{"formula": "bare Al(111)", "case": "surface Al atom (bonded to 6 Al, and to 2 Co of the adsorbate; 0.7 Å above the adsorbate-free surface's top heavy atom) beside the adsorbed product of the step CCTBA → CO* + C11H10Co2O5* (CCTBA dissociates at its Co-C bond), coverage 0.91 per nm²", "xc": "RPBE ΔSCF on r2SCAN+rVV10 geometries", "remark": "its lab check passed, but had no case like this; the product may have lower forms", "core-level Al 2p3/2 binding energy (from the Fermi level, calibrated to one measured line) [eV]": 72.98, "core-level Al 2p3/2 binding-energy shift (relative to the substrate's own line) [eV]": 0.33}